Relaxed structures from a DFT study of As on Si's site near the interface of Si4O5N2 on Si(001)

They can include metastable forms and reference structures, such as a clean host or a free molecule. Learned potentials proposed many of the starting structures, and made any amorphous part.

A periodic cell (AsH6N22O54Si153, charge +1), relaxed in r2SCAN:
236
Lattice="11.5491 0 0 0 11.5491 0 -0.5436 -0.5228 28.8671" pbc="T T T"
O 10.921 7.269 0.136
O 0.389 11.248 0.32
O 3.263 11.27 0.358
Si 2.183 3.849 0.482
Si 10.298 11.348 0.54
Si 9.353 3.766 0.564
O 5.161 6.025 0.555
Si 4.583 7.534 0.622
Si 4.917 11.239 0.629
Si 5.141 3.309 0.748
O 1.508 2.511 1.036
Si 9.472 7.414 0.987
Si 2.287 7.565 0.989
Si 1.818 11.162 1.174
Si 9.531 1.72 1.834
O 5.552 8.061 1.816
Si 5.468 5.228 2
Si 9.538 9.524 1.983
Si 5.408 1.482 2.085
Si 1.781 5.574 2.061
Si 9.378 5.471 2.192
Si 5.528 9.647 2.287
Si 1.669 1.54 2.398
Si 1.803 9.287 2.433
Si 7.521 1.7 3.244
Si 11.368 5.504 3.437
Si 7.388 5.562 3.394
Si 7.599 9.614 3.402
Si 11.225 1.748 3.539
Si 3.672 5.546 3.502
Si 11.31 9.385 3.545
Si 3.642 1.73 3.616
Si 3.69 9.535 3.748
Si 7.472 3.619 4.729
Si 7.482 7.566 4.701
Si 11.332 7.437 4.84
Si 7.541 11.457 4.813
Si 3.67 3.674 4.918
Si 11.347 3.657 4.887
Si 3.687 7.49 4.89
Si 11.3 11.348 4.864
Si 3.606 11.434 5.038
Si 5.621 3.649 6.215
Si 1.723 3.659 6.25
Si 9.38 3.675 6.179
Si 1.72 7.496 6.199
Si 5.632 7.514 6.193
Si 9.377 7.485 6.152
Si 5.621 11.4 6.219
Si 9.409 11.39 6.233
Si 1.647 11.401 6.27
Si 1.694 9.44 7.546
Si 9.402 9.429 7.535
Si 5.605 1.741 7.593
Si 1.707 1.753 7.62
Si 9.43 1.762 7.582
Si 1.727 5.599 7.596
Si 5.63 5.594 7.566
Si 9.389 5.595 7.564
Si 5.594 9.452 7.55
Si 3.664 1.73 8.927
Si 3.681 5.607 8.93
Si 11.334 5.608 8.938
Si 3.633 9.466 8.879
Si 7.503 9.455 8.928
Si 11.335 9.46 8.908
Si 7.513 1.736 8.95
Si 11.346 1.757 8.964
Si 7.509 5.603 8.971
Si -0.189 -0.184 10.316
Si 7.507 -0.183 10.326
Si -0.189 3.673 10.302
Si 3.672 3.652 10.27
Si 7.505 3.655 10.289
Si -0.19 7.567 10.281
Si 3.647 7.573 10.267
Si 7.507 7.557 10.3
Si 3.648 11.357 10.287
Si 1.759 3.64 11.642
Si 9.424 3.625 11.625
Si 5.584 3.664 11.64
Si 5.564 7.641 11.627
Si 9.448 7.592 11.637
Si 1.752 -0.188 11.69
Si 5.551 -0.178 11.669
Si 9.443 -0.172 11.686
Si 1.733 7.545 11.665
Si 9.47 5.598 12.846
Si 5.525 5.675 12.856
Si 5.555 1.74 13.025
Si 1.748 5.57 12.967
Si 1.741 1.739 13.064
Si 9.436 1.744 13.061
Si 1.794 9.452 13.089
Si 5.607 9.511 13.121
Si 9.441 9.482 13.083
Si 7.506 5.763 14.046
Si -0.221 5.428 14.249
Si 3.686 5.656 14.316
Si -0.188 1.699 14.444
Si 7.475 1.712 14.388
Si 3.669 1.8 14.444
Si -0.161 9.419 14.412
Si 3.706 9.451 14.536
Si 7.551 9.618 14.523
Si 7.324 3.847 15.289
Si -0.127 7.355 15.525
Si 7.522 7.54 15.592
Si -0.183 -0.234 15.827
Si 3.742 -0.109 15.826
Si -0.263 3.606 15.834
Si 3.612 3.794 15.757
Si 3.732 7.462 15.872
Si 7.633 -0.02 16.067
Si 9.071 3.852 16.742
Si 5.626 4.436 16.811
Si 9.484 7.077 16.767
Si 1.684 6.87 16.923
Si 1.756 0.18 17.03
H 1.739 1.679 17.037
Si 5.775 6.79 16.952
Si 1.702 4.364 17.066
Si 5.596 -0.045 17.315
N 9.281 5.422 17.405
Si 9.691 -0.024 17.506
O 8.318 2.752 17.778
O 1.382 7.844 18.22
O 5.379 10.108 18.216
N 5.676 1.341 18.435
O 6.057 3.951 18.358
N 9.774 7.625 18.408
O 6.273 6.979 18.511
O 9.495 10.234 18.473
O 10.237 1.127 18.582
Si 6.923 2.599 18.616
O 1.977 3.705 18.554
Si 9.698 5.998 18.938
Si 1.858 -0.052 19.362
O 11.132 5.428 19.445
Si 9.398 8.927 19.417
N 3.576 -0.103 19.621
O 3.432 8.664 19.567
Si 4.442 9.939 19.557
Si 1.822 8.372 19.675
Si 4.561 1.32 19.788
Si 7.135 7.066 19.882
N 1.058 1.482 19.973
Si 1.932 3.036 20.033
N 7.809 8.665 20.011
N 1.197 9.986 20.038
Si 10.881 1.318 20.08
O 7.44 2.33 20.12
N 8.48 5.918 20.118
N 3.502 2.529 20.565
O 1.367 7.097 20.665
O 7.586 -0.289 20.805
Si 0.453 5.701 20.793
O 10.387 9.004 20.757
O 5.43 9.714 20.82
O 10.617 -0.023 20.936
H 6.153 6.841 20.943
O 10.196 2.486 20.992
O 1.332 4.297 20.976
Si 7.037 9.758 21.06
Si 7.08 1.197 21.244
Si -0.087 10.173 21.165
N 5.396 1.169 21.342
Si 9.016 5.65 21.717
N 10.75 5.892 22
H 2.926 0.533 22.088
Si 3.906 1.622 22.06
Si 9.273 2.687 22.333
O 8.64 4.169 22.251
O 8.021 1.654 22.484
O 8.121 6.704 22.567
O 7.354 9.298 22.599
O 0.58 10.335 22.649
Si 7.26 7.847 23.305
O 5.67 7.466 23.356
O 3.985 2.057 23.634
H 1.3 4.838 23.646
O 10.142 2.533 23.696
Si 10.968 6.229 23.669
O 10.795 7.813 24.026
Si 1.029 10.893 24.119
N 0.89 5.549 24.239
O 2.532 -0.062 24.348
H 7.096 4.443 24.266
O 3.251 8.14 24.317
O 0.055 0.556 24.543
O 9.699 5.583 24.464
Si 4.73 7.556 24.665
Si 3.611 1.035 24.878
N 7.864 7.785 24.914
Si 10.56 1.684 24.999
N 7.136 4.994 25.112
N 0.89 9.515 25.12
O 4.613 6.062 25.343
Si 8.411 6.121 25.286
Si 10.912 8.796 25.316
O 4.927 0.263 25.416
O 9.806 9.962 25.444
Si 2.221 8.554 25.521
O 9.307 0.979 25.745
N 5.402 8.648 25.816
Si 1.39 5.62 25.871
Si 7.085 8.86 26.029
N 7.297 10.586 26.036
O 3.055 1.967 26.087
O -0.241 2.705 26.05
Si 5.766 5.184 26.109
O 1.852 7.122 26.201
O 2.467 4.48 26.292
Si 8.926 11.043 26.289
O 2.978 9.424 26.638
Si 5.936 -0.072 26.658
N 5.143 3.699 26.722
O 10.888 7.926 26.681
Si 3.457 3.331 26.884
N 0.045 5.326 26.947
N 8.873 6.152 26.925
Si 4.466 9.122 27.161
O 6.482 1.314 27.295
O 6.304 6.041 27.389
Si 10.447 6.541 27.394
As -0.027 3.62 27.511
O 7.472 8.39 27.546
Si 6.106 2.783 27.89
Si 7.633 6.801 27.93
N 5.094 10.554 27.89
O 9.214 10.97 27.883
O 4.368 7.895 28.194
O 7.506 3.406 28.436
O 10.044 3.463 28.354
H 1.184 7.293 28.519
N 3.136 3.092 28.585

A periodic cell (AsH6N22O54Si153, charge +1), relaxed in r2SCAN:
236
Lattice="11.5491 0 0 0 11.5491 0 -0.5436 -0.5228 28.8671" pbc="T T T"
O 10.873 7.371 0.141
Si 9.442 4.098 0.178
O 0.425 11.134 0.302
Si 2.09 3.851 0.388
O 3.287 11.236 0.367
O 5.159 6.046 0.533
Si 10.338 11.203 0.549
Si 4.578 7.556 0.609
Si 4.938 11.251 0.631
O 9.738 2.607 0.693
Si 5.142 3.343 0.7
O 1.496 2.504 1.028
Si 9.424 7.451 0.992
Si 2.286 7.567 0.995
Si 1.841 11.128 1.176
O 5.566 8.07 1.795
Si 9.636 1.486 1.923
Si 5.446 1.512 2.045
Si 5.457 5.237 1.973
Si 1.803 5.552 2.029
Si 9.539 9.489 2.031
Si 9.413 5.483 2.119
Si 5.548 9.649 2.286
Si 1.702 1.527 2.367
Si 1.831 9.274 2.46
Si 7.558 1.67 3.225
Si 7.405 5.522 3.336
Si 11.398 5.474 3.393
Si 7.602 9.604 3.424
Si 3.677 5.542 3.49
Si 3.678 1.728 3.583
Si 11.304 1.69 3.591
Si 11.336 9.354 3.563
Si 3.722 9.523 3.76
Si 7.502 3.596 4.706
Si 7.513 7.529 4.678
Si 11.347 7.396 4.832
Si 7.558 11.45 4.826
Si 11.37 3.643 4.875
Si 3.691 3.665 4.899
Si 3.711 7.474 4.889
Si 11.341 11.3 4.903
Si 3.638 11.437 5.025
Si 9.395 7.463 6.146
Si 5.645 3.638 6.196
Si 1.746 3.654 6.24
Si 9.402 3.663 6.167
Si 1.741 7.473 6.193
Si 5.66 7.486 6.182
Si 5.639 11.393 6.225
Si 9.43 11.378 6.24
Si 1.691 11.38 6.283
Si 1.721 9.417 7.548
Si 5.618 9.433 7.539
Si 9.418 9.412 7.532
Si 1.726 1.747 7.615
Si 5.624 1.738 7.591
Si 9.448 1.755 7.58
Si 1.75 5.585 7.598
Si 5.652 5.575 7.563
Si 9.406 5.578 7.562
Si 3.681 1.727 8.925
Si 3.703 5.596 8.931
Si 11.352 5.598 8.935
Si 3.659 9.445 8.878
Si 7.52 9.444 8.927
Si 11.355 9.451 8.902
Si 7.53 1.732 8.95
Si 11.364 1.752 8.961
Si 7.527 5.591 8.971
Si 3.688 3.645 10.274
Si 7.52 3.647 10.294
Si -0.174 3.666 10.303
Si 7.521 7.547 10.301
Si -0.174 7.559 10.279
Si 3.667 7.561 10.272
Si 3.664 11.348 10.28
Si -0.174 11.358 10.311
Si 7.521 11.359 10.323
Si 1.772 3.638 11.644
Si 9.44 3.622 11.628
Si 5.598 3.66 11.646
Si 5.581 7.635 11.633
Si 9.463 7.59 11.637
Si 1.767 -0.192 11.686
Si 5.564 -0.182 11.668
Si 9.457 -0.175 11.684
Si 1.747 7.542 11.665
Si 9.483 5.597 12.848
Si 5.536 5.671 12.864
Si 5.565 1.736 13.03
Si 1.758 5.57 12.97
Si 1.751 1.736 13.064
Si 9.447 1.741 13.063
Si 1.803 9.451 13.091
Si 5.618 9.51 13.124
Si 9.452 9.482 13.084
Si 7.519 5.765 14.048
Si -0.211 5.435 14.254
Si 3.694 5.659 14.321
Si -0.178 1.703 14.447
Si 7.486 1.713 14.392
Si 3.676 1.801 14.448
Si -0.152 9.424 14.418
Si 3.714 9.454 14.539
Si 7.562 9.621 14.526
Si 7.332 3.85 15.292
Si -0.12 7.362 15.534
Si 7.532 7.543 15.593
Si -0.178 -0.225 15.834
Si 3.743 -0.105 15.833
Si -0.257 3.612 15.837
Si 3.616 3.798 15.763
Si 3.735 7.467 15.877
Si 7.638 -0.016 16.074
Si 9.076 3.861 16.748
Si 5.631 4.443 16.81
Si 9.49 7.083 16.777
Si 1.688 6.882 16.937
Si 1.758 0.183 17.043
H 1.747 1.682 17.049
Si 5.781 6.798 16.951
Si 1.704 4.373 17.072
Si 5.597 -0.038 17.32
N 9.285 5.429 17.417
Si 9.696 -0.008 17.516
O 8.318 2.76 17.779
O 1.384 7.856 18.235
O 5.373 10.118 18.223
N 5.677 1.352 18.436
O 6.059 3.962 18.358
N 9.773 7.636 18.417
O 6.277 6.991 18.51
O 9.508 10.246 18.479
O 10.234 1.151 18.589
Si 6.924 2.61 18.619
O 1.967 3.716 18.561
Si 9.693 6.009 18.951
Si 1.852 -0.04 19.379
Si 9.4 8.941 19.425
O 11.124 5.439 19.464
N 3.572 -0.088 19.626
O 3.426 8.68 19.585
Si 4.438 9.953 19.566
Si 1.816 8.385 19.694
Si 4.559 1.335 19.788
Si 7.131 7.084 19.885
N 1.05 1.496 19.987
Si 1.925 3.05 20.042
N 7.806 8.684 20.011
Si 10.872 1.338 20.093
O 7.443 2.348 20.123
N 8.471 5.934 20.128
N 1.194 10 20.066
N 3.498 2.545 20.562
O 1.357 7.11 20.682
O 7.584 -0.268 20.8
Si 0.443 5.713 20.814
O 10.383 9.017 20.771
O 5.429 9.733 20.826
O 10.592 -0.012 20.925
H 6.143 6.866 20.942
O 10.198 2.498 21.027
O 1.324 4.308 20.987
Si 7.037 9.78 21.059
Si 7.078 1.216 21.247
Si -0.102 10.197 21.182
N 5.395 1.189 21.34
Si 9.001 5.667 21.731
N 10.736 5.907 22.018
H 2.93 0.55 22.089
Si 3.905 1.642 22.057
O 8.629 4.185 22.266
Si 9.265 2.703 22.365
O 8.012 1.669 22.494
O 8.099 6.724 22.575
O 7.36 9.326 22.598
O 0.538 10.405 22.672
O 5.647 7.521 23.346
Si 7.244 7.878 23.306
O 3.983 2.087 23.626
O 10.105 2.558 23.747
H 1.203 4.78 23.727
Si 10.945 6.25 23.687
O 10.786 7.839 24.031
Si 1 10.955 24.144
O 2.515 -0.024 24.342
H 7.081 4.479 24.262
N 0.843 5.55 24.277
O 3.211 8.183 24.314
O 9.665 5.62 24.48
O 0.052 0.626 24.612
Si 4.696 7.609 24.648
Si 3.591 1.074 24.871
N 7.839 7.822 24.92
Si 10.534 1.739 25.074
N 7.102 5.039 25.103
N 0.861 9.565 25.127
O 4.573 6.113 25.314
Si 8.377 6.16 25.296
Si 10.883 8.848 25.303
O 4.906 0.308 25.423
O 9.777 10.015 25.409
Si 2.18 8.584 25.523
O 9.289 1.011 25.821
N 5.372 8.694 25.803
Si 1.324 5.636 25.918
Si 7.054 8.902 26.028
N 7.282 10.624 26.048
O 3.012 2.012 26.058
O -0.32 2.771 26.144
Si 5.718 5.234 26.078
O 1.779 7.158 26.194
O 2.439 4.54 26.317
Si 8.915 11.06 26.319
O 2.947 9.448 26.64
Si 5.923 -0.029 26.657
N 5.095 3.742 26.67
O 10.826 8.01 26.685
Si 3.409 3.368 26.868
N 8.836 6.189 26.944
N -0.016 5.387 27.006
Si 4.439 9.161 27.153
O 6.474 1.365 27.282
O 6.254 6.098 27.358
Si 10.409 6.628 27.401
O 7.435 8.431 27.548
As -0.378 3.718 27.648
Si 6.109 2.864 27.802
Si 7.577 6.844 27.929
N 5.084 10.587 27.882
O 9.221 10.906 27.91
O 7.558 3.587 28.123
O 4.352 7.937 28.192
H 1.17 7.323 28.535
N 3.108 3.103 28.566

A periodic cell (AsH6N22O54Si153, charge +1), relaxed in r2SCAN:
236
Lattice="11.5491 0 0 0 11.5491 0 -0.5436 -0.5228 28.8671" pbc="T T T"
O 10.868 7.448 0.105
Si 10.447 11.118 0.233
O 0.53 11.219 0.176
O 3.363 11.325 0.321
O 5.116 6.032 0.581
Si 4.573 7.558 0.644
Si 5.003 11.252 0.606
Si 2.149 3.59 0.694
Si 9.211 3.964 0.665
O 9.741 0.936 0.752
Si 5.162 3.291 0.799
Si 9.438 7.544 0.979
Si 2.279 7.62 1.015
Si 1.902 11.328 1.092
O 5.573 8.076 1.826
Si 9.529 2.008 1.962
Si 5.456 5.243 2.017
Si 1.827 5.564 2.041
Si 9.606 9.612 1.958
Si 5.481 1.478 2.12
Si 1.831 1.814 2.216
Si 9.439 5.657 2.236
Si 5.571 9.669 2.271
Si 1.862 9.441 2.4
Si 7.524 1.813 3.32
Si 7.387 5.626 3.388
Si 7.649 9.708 3.366
Si 11.387 1.89 3.459
Si 3.673 5.581 3.527
Si 11.455 5.587 3.45
Si 11.376 9.474 3.517
Si 3.69 1.727 3.622
Si 3.737 9.579 3.746
Si 7.535 7.652 4.681
Si 7.589 -0.032 4.824
Si 7.495 3.715 4.774
Si 11.38 7.529 4.83
Si 11.364 11.458 4.801
Si 3.703 3.693 4.914
Si 11.395 3.737 4.891
Si 3.728 7.533 4.886
Si 3.656 -0.088 5.055
Si 9.424 7.553 6.14
Si 5.667 -0.098 6.23
Si 9.479 -0.084 6.205
Si 5.636 3.708 6.237
Si 9.425 3.728 6.183
Si 1.762 7.554 6.199
Si 5.672 7.573 6.183
Si 1.68 -0.097 6.258
Si 1.765 3.707 6.257
Si 1.72 9.494 7.544
Si 9.45 9.497 7.518
Si 1.734 1.796 7.621
Si 5.639 1.79 7.602
Si 9.462 1.813 7.583
Si 1.762 5.652 7.594
Si 5.657 5.656 7.569
Si 9.43 5.655 7.555
Si 5.636 9.5 7.555
Si 3.69 1.771 8.928
Si 3.709 5.658 8.934
Si 11.367 5.65 8.937
Si 3.663 9.511 8.874
Si 7.548 9.505 8.921
Si 11.365 9.5 8.91
Si 7.545 1.777 8.956
Si 11.375 1.795 8.967
Si 7.543 5.646 8.962
Si 3.671 -0.153 10.288
Si -0.168 -0.148 10.319
Si 7.532 -0.145 10.329
Si -0.167 3.711 10.303
Si 3.695 3.694 10.27
Si 7.53 3.697 10.288
Si -0.167 7.604 10.282
Si 3.668 7.618 10.268
Si 7.538 7.598 10.291
Si 1.779 3.671 11.643
Si 5.605 3.696 11.64
Si 9.445 3.655 11.627
Si 9.469 7.618 11.638
Si 5.591 7.673 11.622
Si 1.772 -0.161 11.691
Si 5.572 -0.15 11.67
Si 9.463 -0.145 11.691
Si 1.753 7.575 11.665
Si 9.484 5.624 12.851
Si 5.541 5.707 12.858
Si 5.568 1.766 13.025
Si 1.759 5.599 12.97
Si 1.752 1.764 13.065
Si 9.448 1.769 13.065
Si 1.807 9.475 13.089
Si 5.62 9.534 13.121
Si 9.453 9.504 13.084
Si 7.519 5.78 14.053
Si -0.211 5.444 14.256
Si 3.696 5.679 14.317
Si -0.18 1.713 14.447
Si 7.483 1.725 14.391
Si 3.678 1.816 14.445
Si -0.149 9.428 14.409
Si 3.716 9.464 14.536
Si 7.56 9.629 14.524
Si 7.325 3.859 15.291
Si -0.126 7.369 15.535
Si 7.527 7.553 15.601
Si -0.187 -0.231 15.821
Si 3.735 -0.098 15.825
Si -0.265 3.616 15.84
Si 3.612 3.81 15.753
Si 3.731 7.477 15.882
Si 7.622 -0.016 16.068
Si 9.063 3.854 16.752
Si 5.623 4.44 16.812
Si 9.485 7.085 16.782
Si 1.681 6.875 16.935
Si 1.746 0.17 17.035
Si 5.774 6.795 16.952
H 1.732 1.669 17.055
Si 1.701 4.367 17.069
Si 5.579 -0.053 17.321
N 9.279 5.426 17.409
Si 9.677 -0.043 17.493
O 8.303 2.757 17.789
O 1.356 7.83 18.24
O 5.353 10.095 18.215
N 5.653 1.329 18.442
O 6.04 3.942 18.358
N 9.77 7.622 18.427
O 1.978 3.694 18.55
O 6.267 6.968 18.514
O 9.472 10.225 18.473
O 10.231 1.117 18.55
Si 6.903 2.588 18.62
Si 9.693 5.991 18.947
Si 1.838 -0.071 19.369
O 11.124 5.415 19.448
Si 9.382 8.925 19.433
N 3.554 -0.121 19.625
O 3.401 8.647 19.574
Si 4.416 9.918 19.557
Si 1.791 8.354 19.699
Si 4.538 1.301 19.799
Si 7.127 7.043 19.886
N 1.039 1.471 19.962
Si 1.921 3.019 20.027
N 7.794 8.643 20.022
Si 10.861 1.314 20.052
O 7.409 2.297 20.123
N 8.47 5.895 20.12
N 1.174 9.974 20.063
N 3.483 2.51 20.57
O 1.33 7.078 20.688
O 7.55 -0.328 20.818
Si 0.433 5.665 20.808
O 10.361 9.013 20.78
O 5.4 9.68 20.819
O 10.588 -0.018 20.918
O 10.15 2.488 20.931
H 6.139 6.814 20.942
O 1.321 4.27 20.972
Si 7.003 9.72 21.073
Si 7.044 1.16 21.245
Si -0.114 10.186 21.185
N 5.364 1.141 21.356
Si 8.986 5.601 21.722
N 10.725 5.784 22.018
H 2.889 0.523 22.099
Si 3.874 1.607 22.073
O 8.586 4.124 22.248
Si 9.239 2.648 22.286
O 7.996 1.613 22.475
O 8.086 6.652 22.572
O 7.293 9.237 22.61
O 0.537 10.391 22.672
Si 7.204 7.78 23.308
O 5.615 7.388 23.366
O 3.94 2.054 23.646
O 10.147 2.449 23.608
Si 10.947 6.093 23.692
H 1.153 4.559 23.814
O 10.864 7.695 23.943
Si 1.022 10.898 24.156
H 7.028 4.382 24.321
N 0.813 5.36 24.331
O 3.179 8.047 24.343
O 2.54 -0.092 24.377
O 9.636 5.537 24.496
O 0.1 0.587 24.641
Si 4.669 7.492 24.674
Si 3.59 1.038 24.904
N 7.803 7.721 24.922
Si 10.502 1.663 24.968
O 9.749 9.905 25.048
N 0.858 9.481 25.102
N 7.08 4.923 25.174
Si 10.876 8.751 25.167
Si 8.346 6.068 25.319
O 4.941 0.297 25.409
O 4.563 6.012 25.379
Si 2.147 8.473 25.543
O 9.256 0.888 25.663
N 5.339 8.619 25.792
O 11.044 2.796 26.011
Si 1.282 5.5 25.978
Si 7.018 8.813 26.015
N 7.283 10.532 25.984
O 3.014 1.937 26.126
Si 8.949 10.896 26.071
Si 5.696 5.13 26.158
O 1.701 7.049 26.2
O 2.415 4.452 26.443
Si 5.961 -0.077 26.628
O 10.744 7.952 26.571
O 2.917 9.337 26.664
N 5.07 3.655 26.786
Si 3.37 3.269 27.006
N 8.81 6.12 26.967
N -0.082 5.296 27.06
Si 4.43 9.109 27.15
O 6.516 1.3 27.299
O 6.246 6.001 27.429
Si 10.383 6.607 27.381
As 10.748 3.667 27.504
O 7.387 8.365 27.54
O 9.482 10.513 27.55
N 5.109 10.543 27.844
Si 6.083 2.754 27.902
Si 7.559 6.791 27.951
O 4.388 7.906 28.215
O 0.473 2.863 28.384
O 7.498 3.462 28.399
H 1.188 7.326 28.534
N 3.126 2.973 28.714

A periodic cell (AsH6N22O54Si153, net moment 1 μB), relaxed in r2SCAN:
236
Lattice="11.5491 0 0 0 11.5491 0 -0.5436 -0.5228 28.8671" pbc="T T T"
Si 9.486 4.161 0.2
O 10.882 7.352 0.156
O 0.432 11.149 0.317
Si 2.047 3.88 0.366
O 3.293 11.255 0.377
O 5.187 6.063 0.562
Si 4.589 7.565 0.63
Si 10.345 11.235 0.563
Si 4.945 11.27 0.639
O 9.754 2.644 0.713
Si 5.126 3.369 0.711
O 1.514 2.515 1.046
Si 9.436 7.431 1.007
Si 2.291 7.561 1.005
Si 1.847 11.146 1.19
O 5.551 8.088 1.835
Si 9.643 1.53 1.924
Si 5.455 5.252 2.008
Si 1.803 5.545 2.042
Si 9.543 9.492 2.022
Si 5.444 1.536 2.054
Si 9.36 5.473 2.167
Si 5.548 9.672 2.302
Si 1.706 1.549 2.377
Si 1.835 9.281 2.46
Si 7.56 1.708 3.229
Si 11.377 5.501 3.392
Si 7.383 5.571 3.391
Si 7.609 9.624 3.429
Si 3.662 5.572 3.508
Si 3.679 1.747 3.596
Si 11.305 1.714 3.601
Si 11.336 9.37 3.562
Si 3.717 9.544 3.772
Si 7.49 3.624 4.723
Si 7.489 7.566 4.713
Si 7.556 -0.071 4.822
Si 11.342 7.413 4.835
Si 3.688 3.688 4.909
Si 11.366 3.672 4.879
Si 3.711 7.498 4.908
Si 11.339 11.318 4.902
Si 3.633 -0.091 5.036
Si 1.741 3.672 6.244
Si 5.637 3.656 6.21
Si 9.398 3.68 6.172
Si 1.733 7.495 6.199
Si 5.647 7.525 6.213
Si 9.39 7.485 6.153
Si 5.638 11.411 6.229
Si 9.427 11.395 6.24
Si 1.684 11.396 6.289
Si 9.412 9.431 7.537
Si 1.718 1.764 7.619
Si 5.617 1.754 7.597
Si 9.443 1.77 7.582
Si 1.745 5.603 7.6
Si 5.644 5.596 7.571
Si 9.401 5.596 7.564
Si 1.714 9.435 7.556
Si 5.607 9.463 7.562
Si 3.673 1.738 8.928
Si 3.696 5.611 8.935
Si 11.346 5.612 8.937
Si 3.647 9.466 8.891
Si 7.516 9.461 8.934
Si 11.346 9.466 8.907
Si 7.525 1.743 8.952
Si 11.357 1.764 8.964
Si 7.522 5.605 8.973
Si -0.182 -0.178 10.315
Si 3.652 -0.186 10.289
Si 7.516 -0.177 10.329
Si -0.181 3.678 10.304
Si 3.68 3.657 10.275
Si 7.514 3.659 10.292
Si -0.182 7.571 10.28
Si 3.658 7.574 10.275
Si 7.515 7.559 10.302
Si 1.765 3.645 11.644
Si 9.432 3.63 11.627
Si 5.592 3.667 11.643
Si 5.574 7.643 11.633
Si 9.456 7.597 11.638
Si 1.757 -0.182 11.692
Si 5.558 -0.174 11.67
Si 9.45 -0.166 11.688
Si 1.739 7.549 11.665
Si 9.475 5.603 12.846
Si 5.531 5.677 12.861
Si 5.559 1.743 13.027
Si 1.75 5.575 12.968
Si 1.741 1.744 13.066
Si 9.439 1.749 13.063
Si 1.795 9.455 13.089
Si 5.611 9.514 13.123
Si 9.445 9.487 13.084
Si 7.512 5.767 14.048
Si -0.22 5.432 14.251
Si 3.688 5.66 14.315
Si -0.188 1.704 14.446
Si 7.478 1.715 14.39
Si 3.67 1.803 14.443
Si -0.16 9.421 14.414
Si 3.707 9.454 14.534
Si 7.554 9.621 14.525
Si 7.325 3.851 15.289
Si -0.129 7.358 15.529
Si 7.526 7.543 15.593
Si -0.188 -0.229 15.826
Si 3.736 -0.105 15.824
Si -0.267 3.61 15.836
Si 3.608 3.798 15.755
Si 3.731 7.466 15.871
Si 7.628 -0.018 16.07
Si 9.065 3.854 16.748
Si 5.621 4.444 16.802
Si 9.484 7.076 16.776
Si 1.684 6.87 16.922
Si 1.75 0.187 17.027
H 1.735 1.685 17.03
Si 5.775 6.798 16.95
Si 1.697 4.366 17.066
Si 5.586 -0.042 17.314
N 9.277 5.422 17.415
Si 9.685 -0.025 17.506
O 8.305 2.753 17.777
O 1.382 7.84 18.22
O 5.367 10.111 18.213
O 6.045 3.959 18.349
N 5.658 1.348 18.427
N 9.771 7.626 18.413
O 6.271 6.983 18.509
O 9.493 10.229 18.466
O 10.226 1.121 18.585
Si 6.906 2.604 18.61
O 1.968 3.708 18.553
Si 9.688 6.001 18.951
Si 1.844 -0.049 19.358
Si 9.394 8.929 19.421
O 11.119 5.433 19.461
N 3.561 -0.101 19.613
O 3.424 8.665 19.571
Si 4.432 9.943 19.557
Si 1.814 8.371 19.677
Si 4.542 1.324 19.784
Si 7.126 7.075 19.887
N 1.042 1.485 19.969
Si 1.915 3.04 20.034
N 7.8 8.675 20.006
N 1.184 9.986 20.021
Si 10.866 1.316 20.088
O 7.412 2.345 20.116
N 8.466 5.929 20.125
N 3.486 2.532 20.559
O 1.354 7.101 20.668
O 7.572 -0.273 20.779
Si 0.435 5.706 20.816
O 10.382 9.005 20.758
O 5.424 9.722 20.816
O 10.619 -0.026 20.948
H 6.132 6.857 20.937
O 10.161 2.484 20.976
O 1.312 4.296 20.975
Si 7.032 9.773 21.054
Si 7.056 1.205 21.235
Si -0.084 10.168 21.171
N 5.374 1.165 21.333
Si 8.997 5.666 21.734
N 10.73 5.906 22.016
H 2.904 0.54 22.08
Si 3.888 1.625 22.058
O 8.615 4.177 22.239
Si 9.244 2.691 22.328
O 7.985 1.665 22.476
O 8.091 6.733 22.557
O 7.361 9.329 22.591
O 0.617 10.301 22.634
Si 7.25 7.882 23.313
O 5.654 7.53 23.354
O 3.978 2.062 23.624
O 10.109 2.521 23.671
Si 10.944 6.24 23.694
H 1.07 4.663 23.789
O 10.791 7.825 24.048
Si 1.035 10.892 24.111
H 7.088 4.465 24.287
N 0.842 5.529 24.265
O 3.232 8.186 24.327
O 2.537 -0.056 24.351
O 0.033 0.546 24.453
O 9.644 5.609 24.452
Si 4.715 7.616 24.667
Si 3.606 1.052 24.884
N 7.852 7.829 24.919
Si 10.617 1.722 24.989
N 7.101 5.05 25.11
N 0.88 9.534 25.134
O 4.588 6.126 25.334
Si 8.383 6.159 25.304
Si 10.901 8.818 25.337
O 4.936 0.296 25.417
Si 2.193 8.548 25.542
O 9.799 9.988 25.452
O 9.39 1.013 25.809
N 5.397 8.709 25.815
O -0.11 2.775 25.899
Si 1.309 5.589 25.92
Si 7.084 8.92 26.035
O 3.052 1.986 26.08
Si 5.726 5.239 26.1
N 7.316 10.647 26.056
O 1.785 7.115 26.18
Si 8.958 -0.467 26.326
O 2.46 4.518 26.283
Si 5.946 -0.015 26.667
N 5.106 3.75 26.693
O 10.861 7.962 26.704
O 2.956 9.407 26.667
Si 3.417 3.362 26.881
N 8.85 6.193 26.942
N -0.014 5.323 27.006
Si 4.461 9.163 27.169
O 6.477 1.381 27.298
O 6.269 6.117 27.366
Si 10.436 6.569 27.419
As -0.392 3.583 27.582
O 7.465 8.441 27.551
Si 6.127 2.883 27.838
Si 7.601 6.851 27.935
N 5.093 10.601 27.888
O 9.234 10.942 27.923
O 7.561 3.606 28.166
O 4.395 7.949 28.223
H 1.181 7.326 28.544
N 3.101 3.128 28.578
